Crystal & Symmetry & System & Theory & Result \\
\hline
K4Na4SOSe2 & I4mm, No. 107 & - & r2SCAN & volume 25.5 Å³/atom \\
ZrNbRu & I4mm & - & HSE06 & elastic constant C13 127.3 GPa; elastic constant C33 291.1 GPa; elastic constant C44 103.0 GPa; Poisson's ratio (Hill average) 0.279; longitudinal speed of sound in a polycrystal 6.020 km/s; transverse speed of sound in a polycrystal 3.334 km/s \\
LaPdMnGe2 & I-4m2 & at 20 GPa & PBEsol & volume 16.3 Å³/atom \\
Pt2AgB & R3m, No. 160 & - & PET-OMat-S (machine-learned potential) & lowest optical phonon at the zone centre (negative if imaginary) 67.36 cm⁻¹ \\